{"compound": "Cd3Zn3Te3SSe2", "space_group": "Cm", "method": "DFT-r2SCAN", "mixing energy relative to Cd3Zn3S4Se2 and Cd3Zn3Te4Se2 in the Cm structure [meV atom⁻¹]": 20.98}